e + CrF$_3$ → F + CrF$_2$+ + 2e (dissociative ionization, gas phase) by r2SCAN-D4//ωB97X-D3(BJ) (remark: not checked against measurements) → reaction threshold energy from thermochemistry at 0 K 14.49 eV
polar orthorhombic (Pca21) ZrO2 with Ce on 6.25% of the cation sites, (111) film at +3% biaxial strain, one quasi-random Zr30Ce2O64 cell, uniform polarization reversal with oxygen crossing the cation planes, through Pbcm by DFT-LDA (remark: the same calculation in r2SCAN+rVV10 missed its lab check; real films switch at far lower fields) → intrinsic coercive field from the maximum slope of the switching path, forward 16.3 MV/cm, intrinsic coercive field for backward switching, from the steepest slope of the energy path 16.5 MV/cm
Si, O–C defect pair (O$_{i}$–C$_{i}$), spin magnetic moments of 1 and 0 μB in charge states +1 and 0, respectively by r²SCAN (remark: such values missed their lab check) → emission linewidth at 0 K for electron capture by the +1 charge state 0.13 eV
amorphous SiO2 with 4.1 OH per nm², (cyclopentadienyl)tris(dimethylamido)hafnium adsorbed on a full inhibitor layer of acetic acid (bound by AcOH + OH* → C2H3O2* + H2O; 3.4 per nm²), 1.45 nm² cell by r2SCAN+rVV10 (remark: one patch of a glass that a learned potential made; the slab has a lower form) → shortest distance from the molecule's H to an inhibitor's O 2.41 Å, z(Hf, precursor) − z(top heavy atom, undisturbed layer) 1.4 Å, net molecular charge in the adsorbed state (Bader partitioning) 0.03 e
NiAl (Pm-3m), substitutional Ga impurity at the Al site by optB86b-vdW on r2SCAN geometries (remark: not checked against measurements) → Ga impurity formation energy, referenced to bulk Ga and bulk Al 0.58 eV
m-ZrO$_2$, interstitial F atom, total spin moment of 1 μB in the 0 charge state and 0 μB in the -1 charge state, with a metastable structure in the 0 charge state by HISS (remark: this method missed its lab check) → (0/1-) thermodynamic transition level above the valence band edge 1.74 eV, (0/1-) thermodynamic transition level below the conduction band edge 4.39 eV
amorphous gallium-zinc oxide (1:2 Ga:Zn), Zn atom (bonded to 4 O; 3.46 Å from the defect) at an O vacancy (charge 0; the missing O was bonded to 1 Ga and 3 Zn; nearest metals Zn at 1.5 Å, Ga at 1.7 Å, Zn at 2.0 Å, Zn at 3.1 Å and Zn at 3.2 Å) by LAK on r2SCAN geometries (remark: such values missed their lab check; a learned potential made the glass) → C_Q(⁶⁷Zn) 17.9 MHz
reaction H2* → 2 H* on Ir(111) precovered with 2.5 (MeCp) per nm², periodic surface cell of 1.61 square nanometres by optB88-vdW//rev-vdW-DF2 (remark: the same calculation in rev-vdW-DF2 missed its lab check on clean surfaces' barriers; the saddle is mainly another motion than the bond's breaking) → E$_{TS}$ − E$_{IS}$, with the adsorbed reactant as initial state 0.41 eV, reverse reaction barrier with respect to separately adsorbed products 1.11 eV, transition-state energy relative to the gas-phase reactant 0.32 eV
cubic BN, substitutional Ge impurity at the B site, defects of charge +1 at 1×10²⁰ cm⁻³, 300 K, single-mode relaxation time approximation, no scattering by free electrons or holes by HSE06 (partly with r2SCAN force constants) + T-matrix and Boltzmann transport (remark: the same calculation in r2SCAN missed its lab check on dopants that give free carriers; the defect's scattering is probably a little low; from a small supercell, whose images affect the defect strongly) → phonon frequency at 50% thermal conductivity accumulation 11 THz, mean free path below which phonons carry 50% of the heat 100 nm
the gas-phase dissociative electron attachment e⁻ + Hf(CH2tBu)Cl3 → HfCl3 + CH2tBu⁻ by r2SCAN-D4//ωB97X-D3(BJ) (remark: not checked against measurements) → reaction threshold energy from thermochemistry at 0 K 3.11 eV
V_Ga + 2H complex near the amorphous HfO$_2$/amorphous InGa$_3$Zn$_2$O$_8$ interface, 3.0 Å from interface 1 on the amorphous InGa$_3$Zn$_2$O$_8$ side by HSE (remark: one site in one model; this method missed its lab check) → isotropic hyperfine coupling constant A$_{iso}$ of the 17O nucleus with the most spin density, charge state 0 -47.2 MHz
β-Si3N4(0001) with 6.0 NH2 and 6.0 NH per nm², reaction N-H* + SiH3(NiPr2) → N-SiH2(NiPr2)* + H2 (first ligand exchange), 1.50 nm² cell by r2SCAN+rVV10 → ZPE(TS) − ZPE(adsorbed reactants) -0.12 eV, ZPE correction to the TS energy (relative to separated reactants) -0.10 eV, change in zero-point energy upon adsorption, before any reaction 0.02 eV, zero-point vibrational energy (ZPVE) correction to the energy of reaction, from separated reactants to separated products -0.20 eV
reaction Ru(CH2CHCHCH2)(PhEt)* → Ru(CH2CHCHCH)(PhEt)* + H* on Ru(0001) precovered with 3.8 NH per nm², 1.59 nm² cell, PhEt: ethylbenzene by rev-vdW-DF2 → carbon-hydrogen distance in the activated complex (bond being broken) 1.57 Å, transition-state imaginary-mode wavenumber with immobile slab atoms, sign dropped 798 cm⁻¹, net QTAIM charge on the adsorbate in the transition state -0.76 e, ZPE difference between transition state and initial state -0.24 eV
interstitial O in amorphous In-Ga-Zn oxide (In:Ga:Zn = 2:3:1), at a site where it rests at charge 0 as a peroxide ion, with O bonded to Ga at 1.95 Å, In at 2.11 Å, and O bonded to Ga at 2.09 Å, In at 2.17 Å, In at 2.27 Å by HSE06 (relaxed in HSE06) (remark: a learned potential made the glass; not checked against measurements, and a related check on crystals missed; one site in one model; a lower form of another sort isn't counted) → (0/1-) thermodynamic transition level below the conduction band edge 0.59 eV, (1-/2-) thermodynamic transition level below the conduction band edge 1.81 eV, (0/1-) thermodynamic transition level above the valence band edge 2.20 eV, (1-/2-) thermodynamic transition level above the valence band edge 0.98 eV
the gas-phase reaction HfCl4(thf) → HfCl4 + THF, thf: tetrahydrofuran by a collision-limit estimate on r2SCAN-D4//PBE0-D3(BJ) (remark: not checked against measurements) → common logarithm of an upper bound on the high-pressure-limit rate constant in s⁻¹ at 200 °C 8.7, common logarithm of an upper bound on the high-pressure-limit rate constant in s⁻¹ at 300 °C 10.4, common logarithm of an upper bound on the high-pressure-limit rate constant in s⁻¹ at 400 °C 11.5
OH⁻ formation from gaseous HfF$_3$(OH) by electron-induced ion-pair dissociation, leaving HfF$_3$⁺ by CCSD(T)//ωB97X-D3(BJ) (remark: not checked against measurements) → reaction threshold energy from thermochemistry at 0 K 12.07 eV
amorphous indium gallium zinc oxide with an atomic ratio of In:Ga:Zn = 10:1:1, O atom (bonded to 3 In and 1 Ga; 3.31 Å from the defect) at interstitial H (charge +1; as a hydroxyl; nearest metals In at 2.6 Å, In at 2.7 Å, In at 2.7 Å, Ga at 2.9 Å and In at 3.0 Å) by r²SCAN (remark: such values missed their lab check; a learned potential made the glass; the sign means little, as η is near 1) → C_Q(¹⁷O) 2.28 MHz, electric field gradient asymmetry parameter 0.92
e + BH$_3$(OH$_2$) → H + BH$_2$(OH$_2$)+ + 2e (dissociative ionization, gas phase) by ωB97M-V//ωB97X-D3(BJ) (remark: not checked against measurements) → reaction threshold energy from thermochemistry at 0 K 9.94 eV
SnCl$_2$ + Cl⁺ + 2e⁻ channel in the electron ionization of gas-phase SnCl$_3$ by r2SCAN-D4//ωB97X-D3(BJ) (remark: not checked against measurements) → reaction threshold energy from thermochemistry at 0 K 15.04 eV
wurtzite AlN co-doped with Ca (16.7% of cation sites) and Zr (16.7% of cation sites), film orientation (0001), +2% biaxial strain, Al$_{32}$Ca$_8$Zr$_8$N$_{48}$ simulation cell, one quasi-random structure by DFT-LDA (remark: not checked against measurements) → a-axis length 3.351 Å, lattice parameter c 4.958 Å
octafluorocyclobutane adsorbed on bare Pt(111), intact molecule, surface coverage 0.94 nm^-2 by vdW-DF2 (remark: the same calculation in r2SCAN+rVV10 missed its lab check) → ΔE$_{ads}$ (negative means binding) -0.34 eV
a-InGaZnO$_4$ (low density, 5.53 g/cc), Zn atom (bonded to 4 O; 3.52 Å from the defect) at an O vacancy (charge +2; the missing O was bonded to 3 In and 1 Zn; nearest metals In at 2.2 Å, In at 2.4 Å, In at 2.8 Å, In at 3.3 Å and Zn at 3.5 Å) by r²SCAN (remark: such values missed their lab check; a learned potential made the glass; includes a lasting rearrangement of the glass; the sign means little, as η is near 1) → C_Q(⁶⁷Zn) -21.1 MHz, electric field gradient asymmetry parameter 0.91
isolated neutral Mn–Cu atom pair, lowest state found, impact parameter b = 0, vs. E$_{cm}$ by scalar-relativistic LDA (remark: not checked against measurements) → distance of closest approach r$_0$ at E = 1000 eV 0.522 Å, distance of closest approach r$_0$ at E = 3000 eV 0.3691 Å
sapphire (Al$_2$O$_3$), substitutional Sb impurity at the Al site, N$_{defect}$ = 1E+20 cm-3, zero defect charge by PBEsol (partly with r2SCAN force constants) + T-matrix and Boltzmann transport (remark: the same calculation in r2SCAN missed its lab check) → average rate of phonon scattering by defects at 2 THz 2.7 ns⁻¹, average rate of phonon scattering by defects at 3 THz 47 ns⁻¹, average rate of phonon scattering by defects at 4 THz 420 ns⁻¹, average rate of phonon scattering by defects at 6 THz 120 ns⁻¹, average rate of phonon scattering by defects at 8 THz 140 ns⁻¹, average rate of phonon scattering by defects at 12 THz 190 ns⁻¹
4H-SiC (P6$_3$mc), H–vacancy defect pair (H$_{i}$–V$_{Si}$), 4H polytype, charge 0, spin 3/2, on the hexagonal site of Si, about C3v symmetry, nucleus: Si with 4 C at 1.88 to 1.89 Å, 4.61 Å from the atom with the most spin, mean of 3 alike by PBEsol on HSE06 geometries (remark: a state with opposed spins is lower; not HSE06's ground state; the isotropic part lacks core polarization) → ²⁹Si isotropic hyperfine coupling constant -1.69 MHz, anisotropic part b of the silicon-29 hyperfine interaction (where A∥ = a + 2b) -0.53 MHz
the reaction CHNH* → CNH* + H* on Si-terminated NbSi2(10-12) by harmonic transition-state theory on rev-vdW-DF2 (remark: this method missed its lab check on barriers) → decadic logarithm of the forward rate coefficient in s⁻¹ at 200 °C 3.7, decadic logarithm of the forward rate coefficient in s⁻¹ at 300 °C 5.4, decadic logarithm of the forward rate coefficient in s⁻¹ at 400 °C 6.6, log10 of the reverse rate constant in s⁻¹ at 300 °C, per site at unit coverages 3.3
gas-phase ion-pair formation e⁻ + CoCl2(NMe3) → CoCl(NMe3)⁺ + Cl⁻ + e⁻ by B2GP-PLYP-D3(BJ)//ωB97X-D3(BJ) (remark: not checked against measurements) → reaction threshold energy from thermochemistry at 0 K 7.14 eV
amorphous gallium-zinc oxide (1:5 Ga:Zn), O atom (bonded to 1 Ga and 3 Zn; to 4 Zn without the defect; 2.51 Å from the defect) at an O vacancy holding one H (charge -1; as H on metal; the missing O was bonded to 4 Zn; nearest metals Zn at 1.8 Å, Zn at 1.8 Å, Zn at 2.2 Å, Zn at 2.7 Å and Zn at 3.3 Å) by r²SCAN (remark: such values missed their lab check; a learned potential made the glass; metals trap two of the electrons, and in HSE06 such forms are almost never as stable as charge +1) → C_Q(¹⁷O) -2.44 MHz, electric field gradient asymmetry parameter 0.45
gaseous Ru(C12H17O)(C5Me5) (C12H17O has SMILES C=C(C)C=C1C=C([O-])CC(C)(C)C1), from the crystal with space group P21/c, 4 formula units per primitive cell by rev-vdW-DF2 → total dipole moment μ$_{tot}$ 5.28 D, mean distance between bonded ruthenium and carbon atoms 2.204 Å
polar o-ZrO$_2$ with 6.25% of the cations replaced by Sc and 1.56% of the O sites left vacant as compensation, film orientation (001), +2% biaxial strain, Zr$_{30}$Sc$_2$O$_{63}$ simulation cell, one quasi-random structure by GGA-PBEsol (remark: not checked against measurements) → average clamped static dielectric constant 28.7, static dielectric constant normal to the film at fixed strain 29.9, direction-averaged optical permittivity 5.45, static dielectric constant along the long a axis at fixed strain 23.7, ε$_b$ at fixed strain (static) 32.4, static dielectric tensor component ε$_{33}$ at fixed strain, with 3 along the polar axis c 29.9
the aqueous cleavage of the Hf-O bond of HfF3-OSi(OH)3 (a cluster model of a silicate of Hf) by HCl, 3 further explicit waters, etchant at 1 mol/L, its parts already together, an alternative to the lowest path found, a path on which the metal first binds the new group by r2SCAN-D4/SMD//B3LYP-D4 (remark: this method missed its lab check; the metal has fewer neighbors than in many solids, so may react far more easily than its film; the metal may hold too few waters; ωB97M-V's barriers on metals are below measured ones; forms with a further bridge, which can be much lower, were left out) → Gibbs free energy barrier at 25 °C (largest rise from the reactants or any preceding minimum) 37.0 kJ mol⁻¹
InP, Si–P defect pair (Si$_{In}$–P$_{In}$), charge +1, Cs symmetry, local vibrational mode: the 2nd highest of 10 found about its light atoms by RPBE at r2SCAN's lattice (remark: the defect has a further local mode, which wasn't calculated; further local modes may be missing) → vibrational wavenumber in the harmonic approximation using a cell with 64 sites and a single k point 421 cm⁻¹